compound & system & functional & remark & energy of reaction per attached molecule starting from the unfunctionalised substrate and the gas (negative if downhill) [eV] \\
\hline
bare Cu(111) & ordered monolayer of the carboxylic acid C7H6O2 (R-COOH → RCOO* + ½ H2, R = phenyl), 3.64 molecules per nm², 1 per cell & optB88-vdW on rev-vdW-DF2 geometries & not checked against measurements & -1.09 \\